Calculated properties

Formula	System	Theory	Remark	Result
polar orthorhombic HfO2 (space group Pca2_1) with 3.12% of the cations replaced by La and 3.12% by Ta	stress-free, one quasi-random Hf30LaTaO64 cell	DFT (r2SCAN)	not checked against measurements	bulk modulus (Voigt–Reuss–Hill average) 212 GPa; G_H 113 GPa
non-polar orthorhombic (Pbcn) HfO2 with Si on 3.12% of the cation sites and uncompensated vacancies on 3.12% of the O sites	stress-free, one quasi-random Hf31SiO62 cell	HSE06 on r²SCAN+rVV10 geometries	not checked against measurements	offset of the highest occupied level from that of the polar Pca2_1 phase, aligned at the anions -0.24 eV; E_CBM − E_CBM(polar Pca21 phase), aligned at the anions -0.34 eV
gaseous NbMe3⁻	quartet, anion of: trimethylniobium	ωB97X-D3(BJ)	-	Nb–C interatomic distance (central atom to ligand) 2.234 Å; θ_C-Nb-C 114 deg
gas-phase reaction TaCl4(StBu) → TaCl4 + StBu	-	ωB97M(2)//PBE0-D3(BJ)	not checked against measurements	ΔH_diss(298 K) of the bond 267.6 kJ mol⁻¹
polar dissociation of an isolated SeO2Cl2 molecule by electron impact to isomerized SeO2Cl⁺ and Cl⁻	-	PBE0-D3(BJ)//ωB97X-D3(BJ)	not checked against measurements	thermochemical threshold at 0 K 8.32 eV
zircon-type hafnium orthosilicate	(N_{O}–H_{i}) defect complex, charge +2, C1 symmetry, local vibrational mode: the 2nd highest of 4, a bend or wag of H across its bond to N	PBEsol at r²SCAN's lattice	-	harmonic vibrational wavenumber 1363 cm-1
C6H6 on W(110)	-	rev-vdW-DF2	this method missed its lab check	adsorption energy (negative values indicate binding) -2.53 eV; ΔE_form (ref. CH4(g) and H2(g)) 3.83 eV
formation of Ir(CH2CHCH2)(SiH2Cl)Cl(CO)3 from Ir(CH2CHCH2)(CO)3 and SiH2Cl2 by gas-phase oxidative addition	-	transition-state theory with Eckart tunneling on r²SCAN-D4//ωB97X-D3(BJ)	the same calculation in ωB97M-V missed its lab check on rates; may be far slower at low pressure	log10 of the high-pressure-limit rate constant (cm³ molecule⁻¹ s⁻¹) at 100 °C -31.3; log10 of the high-pressure-limit rate constant (cm³ molecule⁻¹ s⁻¹) at 200 °C -27.8; log10 of the high-pressure-limit rate constant (cm³ molecule⁻¹ s⁻¹) at 300 °C -25.6; log10 of the high-pressure-limit rate constant (cm³ molecule⁻¹ s⁻¹) at 400 °C -24.0